First-principles data

NH2 on Ru(0001) with 6.9 preadsorbed CH3 per nm², surface cell area 1.02 nm² by RPBE//rev-vdW-DF2 (remark: the same calculation in rev-vdW-DF2 missed its lab check on clean surfaces) => formation energy referenced to gas-phase NH3 and H2 0.44 eV, change in adsorption energy relative to the clean surface (positive = weaker binding) 0.62 eV